Simulation summary

Compound  Space group  Method  Result
La2Pd3Zn4Ga  P-4m2  r²SCAN  lanthanum 5d occupation number per atom 2.2; barycentre of the filled part of the La 5d band referenced to the Fermi energy -2.38 eV; lanthanum 4f occupation number per atom 0.2; barycentre of the filled part of the La 4f band referenced to the Fermi energy -1.72 eV; palladium 4d occupation number per atom 9.5; barycentre of the filled part of the Pd 4d band referenced to the Fermi energy -3.23 eV
Zr2CN  C2/c  r²SCAN  zirconium 4d occupation number per atom 2.6; barycentre of the filled part of the Zr 4d band referenced to the Fermi energy -3.99 eV; carbon 2p occupation number per atom 3.4; barycentre of the filled part of the C 2p band referenced to the Fermi energy -3.41 eV; nitrogen 2p occupation number per atom 4.2; barycentre of the filled part of the N 2p band referenced to the Fermi energy -4.77 eV
Ca2Al2SiO7  P-421m  r²SCAN  aluminum 3p occupation number per atom 0.7; mean energy of the filled aluminum 3p states measured from the valence band edge -3.22 eV; silicon 3p occupation number per atom 0.9; mean energy of the filled silicon 3p states measured from the valence band edge -4.60 eV; oxygen 2p occupation number per atom 5.2; mean energy of the filled oxygen 2p states measured from the valence band edge -2.29 eV
Ti3Nb2Ga2  R-3m  r²SCAN  gallium 4p occupation number per atom 2.6; barycentre of the filled part of the Ga 4p band referenced to the Fermi energy -2.46 eV
triclinic Ir<sub>6</sub>Ni<sub>2</sub>Mn  P-1  r²SCAN  manganese 3d occupation number per atom 5.6; barycentre of the filled part of the Mn 3d band referenced to the Fermi energy -3.03 eV; nickel 3d occupation number per atom 8.8; barycentre of the filled part of the Ni 3d band referenced to the Fermi energy -2.06 eV; iridium 5d occupation number per atom 7.9; barycentre of the filled part of the Ir 5d band referenced to the Fermi energy -3.83 eV
Sr2CaPd8Pt  R-3m  r²SCAN  palladium 4d occupation number per atom 9.4; barycentre of the filled part of the Pd 4d band referenced to the Fermi energy -2.52 eV; platinum 5d occupation number per atom 9.2; barycentre of the filled part of the Pt 5d band referenced to the Fermi energy -2.87 eV
CoPtTaO6  P42nm  r2SCAN+U  oxygen 2p occupation number per atom 4.9; mean energy of the filled oxygen 2p states measured from the valence band edge -3.89 eV
tetragonal Cr<sub>2</sub>Ba<sub>2</sub>CsH<sub>11</sub>  I4/mmm  r²SCAN  cesium 5p occupation number per atom 6.0; mean energy of the filled cesium 5p states measured from the valence band edge -7.36 eV; barium 5p occupation number per atom 6.0; mean energy of the filled barium 5p states measured from the valence band edge -11.57 eV; chromium 3d occupation number per atom 4.8; mean energy of the filled chromium 3d states measured from the valence band edge -0.76 eV
orthorhombic Rh<sub>2</sub>HfSc<sub>3</sub>  Pmc2<sub>1</sub>  r²SCAN  scandium 3d occupation number per atom 1.8; barycentre of the filled part of the Sc 3d band referenced to the Fermi energy -1.76 eV; hafnium 5d occupation number per atom 2.9; barycentre of the filled part of the Hf 5d band referenced to the Fermi energy -2.03 eV; rhodium 4d occupation number per atom 8.4; barycentre of the filled part of the Rh 4d band referenced to the Fermi energy -2.83 eV
cubic In<sub>12</sub>NiLa<sub>4</sub>  Im-3m  r²SCAN  lanthanum 5d occupation number per atom 2.4; barycentre of the filled part of the La 5d band referenced to the Fermi energy -2.16 eV; lanthanum 4f occupation number per atom 0.1; barycentre of the filled part of the La 4f band referenced to the Fermi energy -1.24 eV; nickel 3d occupation number per atom 8.9; barycentre of the filled part of the Ni 3d band referenced to the Fermi energy -1.87 eV
C22H28Cl6O9  R3m  r2SCAN+rVV10  carbon 2p occupation number per atom 2.6; mean energy of the filled carbon 2p states measured from the valence band edge -5.16 eV; hydrogen 1s occupation number per atom 0.6; mean energy of the filled hydrogen 1s states measured from the valence band edge -5.91 eV; oxygen 2p occupation number per atom 4.7; mean energy of the filled oxygen 2p states measured from the valence band edge -3.97 eV
tetragonal CuNbGe<sub>2</sub>  P4/nmm  r²SCAN  niobium 4d occupation number per atom 4.5; barycentre of the filled part of the Nb 4d band referenced to the Fermi energy -2.87 eV; copper 3d occupation number per atom 9.7; barycentre of the filled part of the Cu 3d band referenced to the Fermi energy -3.85 eV; germanium 4s occupation number per atom 1.3; barycentre of the filled part of the Ge 4s band referenced to the Fermi energy -9.59 eV
orthorhombic Au<sub>2</sub>Lu<sub>5</sub>Te<sub>2</sub>  Cmce  r2SCAN+rVV10  lutetium 5d occupation number per atom 2.2; barycentre of the filled part of the Lu 5d band referenced to the Fermi energy -2.60 eV; lutetium 4f occupation number per atom 14; barycentre of the filled part of the Lu 4f band referenced to the Fermi energy -5.41 eV; gold 5d occupation number per atom 9.4; barycentre of the filled part of the Au 5d band referenced to the Fermi energy -5.34 eV
triclinic C<sub>22</sub>H<sub>12</sub>MnO<sub>8</sub>  P-1  r2SCAN+rVV10  manganese 3d occupation number per atom 5.2; mean energy of the filled manganese 3d states measured from the valence band edge -1.57 eV; hydrogen 1s occupation number per atom 0.6; mean energy of the filled hydrogen 1s states measured from the valence band edge -6.70 eV; carbon 2p occupation number per atom 2.5; mean energy of the filled carbon 2p states measured from the valence band edge -5.58 eV
tetragonal In<sub>4</sub>Ag<sub>3</sub>Ba<sub>2</sub>Ge  P-4m2  r²SCAN  barium 5p occupation number per atom 6.0; barycentre of the filled part of the Ba 5p band referenced to the Fermi energy -13.81 eV; silver 4d occupation number per atom 9.8; barycentre of the filled part of the Ag 4d band referenced to the Fermi energy -4.98 eV; indium 5s occupation number per atom 1.4; barycentre of the filled part of the In 5s band referenced to the Fermi energy -5.29 eV
C10H19Cl2N5O2  P-1  r2SCAN+rVV10  nitrogen 2p occupation number per atom 3.7; mean energy of the filled nitrogen 2p states measured from the valence band edge -5.94 eV; chlorine 3p occupation number per atom 5.7; mean energy of the filled chlorine 3p states measured from the valence band edge -0.53 eV
hexagonal GaAuNb<sub>4</sub>C<sub>2</sub>  P-6m2  r²SCAN  gallium 4p occupation number per atom 2.1; barycentre of the filled part of the Ga 4p band referenced to the Fermi energy -2.93 eV; carbon 2p occupation number per atom 3.1; barycentre of the filled part of the C 2p band referenced to the Fermi energy -4.69 eV
Ti3Fe2Ga  P4/mmm  r²SCAN  titanium 3d occupation number per atom 2.9; barycentre of the filled part of the Ti 3d band referenced to the Fermi energy -2.02 eV; iron 3d occupation number per atom 6.9; barycentre of the filled part of the Fe 3d band referenced to the Fermi energy -2.10 eV; gallium 4s occupation number per atom 1.2; barycentre of the filled part of the Ga 4s band referenced to the Fermi energy -7.10 eV
orthorhombic Zn<sub>3</sub>Pd<sub>4</sub>La<sub>2</sub>  Cmce  r²SCAN  zinc 3d occupation number per atom 10; barycentre of the filled part of the Zn 3d band referenced to the Fermi energy -7.38 eV
tetragonal Ga<sub>2</sub>InTi<sub>6</sub>  P4<sub>2</sub>/mnm  r²SCAN  gallium 4s occupation number per atom 1.2; barycentre of the filled part of the Ga 4s band referenced to the Fermi energy -6.78 eV; gallium 4p occupation number per atom 2.6; barycentre of the filled part of the Ga 4p band referenced to the Fermi energy -2.69 eV
tetragonal CuPdBaSi<sub>2</sub>  I-4m2  r²SCAN  barium 5p occupation number per atom 6.0; barycentre of the filled part of the Ba 5p band referenced to the Fermi energy -12.87 eV; palladium 4d occupation number per atom 9.3; barycentre of the filled part of the Pd 4d band referenced to the Fermi energy -3.49 eV; copper 3d occupation number per atom 9.7; barycentre of the filled part of the Cu 3d band referenced to the Fermi energy -3.14 eV
orthorhombic BiAu<sub>2</sub>K<sub>4</sub>Sb  Amm2  r2SCAN+rVV10  bismuth 6p occupation number per atom 4.3; mean energy of the filled bismuth 6p states measured from the valence band edge -1.30 eV; antimony 5s occupation number per atom 1.7; mean energy of the filled antimony 5s states measured from the valence band edge -8.54 eV; antimony 5p occupation number per atom 4.4; mean energy of the filled antimony 5p states measured from the valence band edge -1.44 eV
monoclinic Nb<sub>3</sub>Se<sub>4</sub>  C2/m  r²SCAN  niobium 4d occupation number per atom 4.2; barycentre of the filled part of the Nb 4d band referenced to the Fermi energy -2.70 eV; selenium 4p occupation number per atom 4.4; barycentre of the filled part of the Se 4p band referenced to the Fermi energy -4.10 eV
orthorhombic Cr<sub>2</sub>ScS<sub>4</sub>  Imma  r²SCAN  scandium 3d occupation number per atom 1.7; chromium 3d occupation number per atom 4.7; barycentre of the filled part of the Cr 3d band referenced to the Fermi energy -2.85 eV; sulfur 3p occupation number per atom 4.8; barycentre of the filled part of the S 3p band referenced to the Fermi energy -4.09 eV